With HSEsol, we obtain for Tm2O2Se [P-3m1] a highest spin magnetic moment among all atomic sites of 1.974 Bohr magnetons. With DFT (PBEsol), we obtain for Co2ErZr [Fm-3m] (+1.5% biaxial strain in the (110) plane) a highest spin magnetic moment among all atomic sites of 2.603 Bohr magnetons and a mean in-plane stress (negative in compression) of 2.594 GPa.